crystal, symmetry, theory, remark, bulk modulus divided by modulus of rigidity, longitudinal sound velocity v_L [km/s], shear-wave speed c_s [km/s], mean sound velocity v_m [km/s], T_D [K], glass limit of κ_lat [W m-1 K-1]
Mn1 Ni1 P2 Y1, I4̄m2, r²SCAN, "metallic, and in good metals electrons carry most of the heat", 1.69, 5.72, 3.29, 3.66, 443, 1.1
Au1 In1 Nb6, Pm3̄, r²SCAN, "metallic, and in good metals electrons carry most of the heat", 3.74, 4.93, 2.19, 2.47, 280, 0.75
Si7 Zr10, P3̄1m, r²SCAN, "metallic, and in good metals electrons carry most of the heat", 1.60, 6.55, 3.82, 4.24, 473, 1.1
Y6AuIn5, Cmmm, r²SCAN, "metallic, and in good metals electrons carry most of the heat", 3.18, 3.68, 1.73, 1.95, 196, 0.45
C1 Co2 Ge2 La1 Y1, Cm, r²SCAN, "metallic, and in good metals electrons carry most of the heat", 1.77, 5.02, 2.85, 3.17, 365, 0.89
In1 Ir5 Sc2 Si2, P4/mbm, r²SCAN, "metallic, and in good metals electrons carry most of the heat", 1.97, 5.22, 2.87, 3.20, 380, 0.97
C6H11N2O4P, P-1, r2SCAN+rVV10, -, 1.88, 3.67, 2.05, 2.28, 328, 1.0
Hf2 Pd3 Zr1, P4/mmm, r²SCAN, "metallic, and in good metals electrons carry most of the heat", 4.25, 4.00, 1.69, 1.92, 216, 0.59